| crystal | case | method | remark | thermodynamic energy threshold E_thr at 0 K [eV] |
|---|---|---|---|---|
| Cl⁺ fragment ion production via e⁻ + RuH2Cl2 → RuH2Cl + Cl⁺ + 2e⁻ in the gas phase | - | PBE0-D3(BJ)//ωB97X-D3(BJ) | not checked against measurements; a species has a lower, rearranged form | 16.80 |
| dissociative electron attachment to gas-phase GeCl3(NC4H8) producing GeCl3⁻ and NC4H8 | ligand: pyrrolidino | ωB97M-V//ωB97X-D3(BJ) | not checked against measurements | -0.84 |
| CrO2Cl⁺ + Cl + 2e⁻ channel in electron ionization of gaseous CrO2Cl2 | - | ωB97M-V//ωB97X-D3(BJ) | not checked against measurements | 13.55 |
| OsO2⁻ + Cl dissociation channel of electron attachment to an isolated OsO2Cl molecule | - | B2GP-PLYP-D3(BJ)//ωB97X-D3(BJ) | not checked against measurements | 1.37 |